Compound; Symmetry; Case; Theory; Result
Hf-Ag-Cu compound HfAgCu; P4/mmm; -; hybrid DFT (HSE06); cell volume per atom 17 Å³/atom
Bi2CN17; P1; close pair; r2SCAN+D3(BJ); "unit-cell parameter a 7.491 angstrom; unit cell dimension b 8.862 angstrom; lattice parameter c 9.982 angstrom; closest separation of the C atom pair 1.339 angstrom"
strontium copper indium sulfide (SrCuInS3); P21/m; -; SevenNet-0 (machine-learned potential); ΔH_f -1.0 eV per atom
BiSeO; I4/mmm; P_O, 1 out of 10; hybrid DFT (HSE06); "theoretical largest eigenvalue gap in the neighborhood of the Fermi level 1.002 eV; theoretical energy gap between occupied and unoccupied states 0.000 eV"
Fe-Ga compound Fe2Ga3; P-3m1; (0001)-oriented surface, film thickness 9.8 Å; DFT (PBEsol); "density of electronic states g(E) within roughly 0.2 eV on either side of the Fermi level 0.828 states/eV per atom; electron spin polarization in an energy window around E_F -52.04 %; largest atomic spin magnetic moment 2.106 μ_B"
Zr4NiGe; I422; (100) surface, 9.7 Å film; DFT (r2SCAN); surface energy γ 2.1 J m-2
tantalum tungsten sulfide (TaWS4); Pmmn; Nb_Ta, 1 out of 4; r2SCAN+D3(BJ)-ATM; density of electronic states g(E) within roughly 0.4 eV on either side of the Fermi level 0.406 states/eV per atom
TiRhAs; F-43m; (110) surface, 6.2 Å film; DFT (LDA); vacuum work function 4.4 eV